We ran r²SCAN on Al2O3 with a crystalline Ni3Ta overlayer, with 7 interfacial O atoms per nm² (remark: a learned potential made the glass; this method failed its lab check) and found that its effective work function is 5.132 eV.
When Sr3SiO5 (101) on a monoclinic ZrO2 (11-1) substrate is calculated with r2SCAN+rVV10 with HSE06 band edges, the valence offset (film less substrate) is 0.27 eV and the conduction offset (film less substrate) is 0.68 eV.
When Al-terminated Nb2AlC (0001) (211 MAX structure) covered by W (110) is calculated with r2SCAN+rVV10, the work of separation is 4.50 J/m², the work of adhesion (at most twice the metal's surface energy) is 4.50 J/m², the contact angle is 81 degrees and the spacing is 2.17 Å.
When InI (111)/tetragonal BaTiO3 (110) is calculated with r2SCAN+rVV10, the work of separation is 0.72 J/m², the shortest distance across is 2.31 Å and the interface dipole is 1.01 eV.
We ran r2SCAN with HSE06 band edges on the Er3Si5/Si (110) interface, with interfacial Ge (remark: this method failed its lab check; 4f levels left out) and found that its electron barrier is 0.65 eV and its hole barrier is 0.47 eV.
When HfO2 with a crystalline TiZr overlayer is calculated with r²SCAN (remark: a learned potential made the glass; this method failed its lab check), the effective work function is 3.727 eV.
When the NbB2/InGaP2 (001) interface is calculated with r²SCAN, the interface energy is 0.96 J/m².
We ran r²SCAN on a film of Mg0.9Al0.1O1.05 on GaN (remark: a learned potential made the glass) and found that its insulator density is 2.874 g/cm³ and its insulator's optical permittivity is 2.842.
We ran r2SCAN+rVV10 on trigonal SiO2 (10-10)/tetragonal MoO2 (100) (remark: this method missed its lab check) and found that its static permittivity of the film along the normal is 4.60.
When P63/mmc Ho(10-10) on P3221 SiO2(10-10) is calculated with r2SCAN+rVV10, the shortest distance across is 2.21 Å.
When RhTe (10-11)/Cs2P3 (001) is calculated with r2SCAN+rVV10, the shortest distance across is 3.67 Å and the interface dipole is 3.30 eV.
We ran r2SCAN+rVV10 on CaTe (100)/Ba3In2O6 (001) and found that its work of separation is 0.68 J/m², its shortest distance across is 2.39 Å and its interface dipole is 1.78 eV.
We ran r2SCAN+rVV10 on AgGaTe2 (110)/CdZnTe2 (112) [zincblende (110)], coincidence cell 2 and found that its work of separation is 0.75 J/m², its shortest distance across is 2.62 Å and its interface dipole is 0.06 eV.
We ran r2SCAN+rVV10 on TeO3 (11-20)/Te (10-10) and found that its work of separation is 1.23 J/m², its shortest distance across is 1.92 Å and its interface dipole is 1.39 eV.
When Pd4S (100)/BaSrTi2O6 (100) [perovskite (110)] is calculated with r2SCAN+rVV10, the shortest distance across is 2.17 Å and the interface dipole is 1.08 eV.
We ran r2SCAN+rVV10 on Ti (10-10)/CaTiSiO5 (100) (remark: this method failed a lab check: work of separation) and found that its work of separation is 2.14 J/m².
We ran r2SCAN+rVV10 on Ni3Si (111)/BaMg2Sb2 (0001) (remark: this method failed a lab check: work of separation) and found that its work of separation is 2.02 J/m².
We ran r2SCAN+rVV10 on Re(0001) on Si3N4(0001) (β-silicon nitride structure) (remark: this method failed its lab check) and found that its work of separation is 3.30 J/m², its work of adhesion (at most twice the metal's surface energy) is 3.30 J/m² and its contact angle is 88 degrees.
When NiSi2 (110)/Gd2O3 (110) is calculated with r2SCAN+rVV10, the shortest distance across is 1.72 Å and the interface dipole is 2.80 eV.
When NiAl(001)/GaAs(001) interface with Ge substituted for Ga (1.56×10¹⁴/cm²) is calculated with r²SCAN (remark: the reference site may not be converged; an idealized interface; this method failed its lab check on Si and Ge), the segregation energy (from the interior of GaAs) is -0.66 eV.
We ran r2SCAN+rVV10 on InGaSb2 (100) [zincblende (110)]/SiGe (110) and found that its work of separation is 1.41 J/m², its shortest distance across is 2.38 Å and its interface dipole is -0.54 eV.
When LaTe (100)/K2MgH4 (001) is calculated with r2SCAN+rVV10, the shortest distance across is 2.37 Å and the interface dipole is 1.48 eV.
We ran r²SCAN on HfSiO4 with a ReSi3 overlayer (remark: a learned potential made the glass; this method failed a lab check: effective work function on HfO₂) and found that its effective work function is 4.239 eV.
We ran r²SCAN on ZrO2 with a CaCr overlayer (remark: a learned potential made the glass; this method failed a lab check: effective work function on HfO₂) and found that its effective work function is 3.583 eV.